| Crystal | Space group | Case | Theory | Remark | Result |
|---|---|---|---|---|---|
| (110)-oriented Co₃Ir₂ surface | I4/mmm | slab thickness = 7.5 Å | HSE06 | doubtful: it includes the strain energy of another functional's geometry | surface energy 2.55 J/m2 |
| InPt₃ | P6₃/mmc | neutral Pt vacancy (V_Pt), 24-atom simulation cell | r2SCAN | - | average outward movement of the atoms coordinating the defect site -0.047 Å; largest displacement of a host atom 0.131 Å |
| (001)-oriented CoTeO₃ surface | Pnma | slab thickness = 7.9 Å | HISS | not the ground state | calculated energy band gap 4.37 eV |
| Ta2NbIr | P42/mmc | Ag substituting for Ir, 1 in 8 | r2SCAN+D3(BJ) | - | density of electronic states g(E) within roughly 0.4 eV on either side of the Fermi level 0.653 states/eV per atom |